Mg at the Σ5 (001) twist grain boundary in fcc Rh, substituting for Rh, 2.77 solute atoms per nm² / r2SCAN meta-GGA / shortest Mg-Rh contact 2.77 angstrom / Bader charge of the Mg solute 1.61 e / segregation-induced normal expansion of the grain boundary, relative to the undecorated boundary 0.03 angstrom